Compound & Method & Shortest Ir-Ir distance [Å] \\
\hline
Σ15 (5-12)[11-2] symmetric tilt grain boundary in fcc Ir & r²SCAN & 2.45 \\